Computed values

Sr2ZrNbO6 (P4/mmm), under an applied pressure of 2 GPa by DFT-PBE -> (V − V_0)/V_0 -1.206 %